[r2SCAN+U shifted to the HSE06 gap] Y2VO5 (space group C2/c): n(0) = 1.93, high-frequency dielectric constant = 3.71, optical constant n at 589 nm = 1.97, static electronic birefringence = 0.074, Δn(589 nm) = 0.078, Abbe number = 29
[DFT (r2SCAN)] CaPtIrO6 (space group P-31c): slope of Eg versus pressure = -1.7 meV/GPa, calculated hydrostatic deformation potential of the gap (dE_g/dlnV) = 0.17 eV, calculated volume deformation potential of the minimum direct band gap = 0.05 eV, d ln μ/d ln V of the magnetic moment μ = 0.19, modulus of hydrostatic compression = 97.5 GPa
[r2SCAN+rVV10] FrTaSiS5 (space group P-1): mean Fr Bader volume = 40.4 Å^3, mean Ta Bader volume = 12.1 Å^3, mean Si Bader volume = 5.6 Å^3, mean S Bader volume = 30.1 Å^3
[DFT (r2SCAN)] Ti2PS (space group R3m): wavelength at the reflectance minimum = 440 nm, reflectance at the dip = 33 %